Simulation summary

DFT-r2SCAN run on SrCaCl2Br2 (P-1) finished: highest zone-centre vibration of the computed cell = 221.2 cm⁻¹, energy of mixing from SrClBr and CaClBr in the P21/m structure = 3.990 meV/atom
rev-vdW-DF2 run on ZnAt2 (I-42d) finished: formation energy = -0.6 eV/atom
EV93 run on hexagonal CdLiSb (P63mc) finished: hole mass (harmonic mean over directions) = 0.080 m_e
DFT-HSE06 run on orthorhombic GaZn2Cu (Pmm2) finished: formation energy = 0.0 eV/atom
DFT-PBEsol run on RbLiZnS2 (C2/c), +1.5% biaxial strain in the (100) plane finished: energy relative to the unstrained cell = 1.803 meV/atom, mean in-plane stress, positive in tension = 0.873 GPa
PET-OMat-S (machine-learned potential) run on orthorhombic Pb3Ge5 (Amm2), +0.75% isotropic strain within the (010) plane (remark: doubtful: it relaxed to a cell whose proportions differ from the given one's by over 8%) finished: lowest optical phonon at the zone centre (negative if imaginary) = 17.75 cm⁻¹
DFT-r2SCAN run on L12 NbRu3 (Pm-3m), -1.6% biaxial strain in the (111) plane finished: volume = 14 Å³/atom
GW (G₀W₀@PBE) run on Pb4CdS5 (R-3m) finished: calculated band gap = 0.8 eV
r2SCAN+D4 run on InAlPSb (Pmm2) finished: volume = 27 Å³/atom
DFT-HSE06 run on orthorhombic Y2Se2Te (Immm) finished: calculated band gap = 2.2 eV
PET-OMAD-S (machine-learned potential) run on triclinic Al7Ru (P-1) finished: bulk modulus = 105 GPa
HSE03+SOC run on rhombohedral La2OCl (R-3m) finished: volume = 21 Å³/atom
PBEsol+SOC run on orthorhombic Mo4RuNb (Cmm2) finished: magnetic moment = 0.1 μB/atom
DFT-r2SCAN run on BaPt2Ga2 (I4/mmm), on the lattice of BaAu2Ga2 finished: density of states within about 0.2 eV of the Fermi level = 0.520 states/eV per atom, Drude plasma energy (mean over directions) = 5.218 eV, Drude plasma energy (in the basal plane) = 5.966 eV, Drude plasma energy (along c) = 3.241 eV, resistivity times mean free path, ρλ (mean over directions) = 13.02 10⁻¹⁶ Ω m², resistivity times mean free path, ρλ (in the basal plane) = 9.985 10⁻¹⁶ Ω m²
PET-OMat-S (machine-learned potential) run on tetragonal In2MgGeN4 (I-42m), same cell size and shape as MgIn2SnN4 finished: lowest optical phonon at the zone centre (negative if imaginary) = 127.6 cm⁻¹
TPSS run on trigonal Al3AsSb2 (P3m1) finished: calculated smallest direct gap = 0.598 eV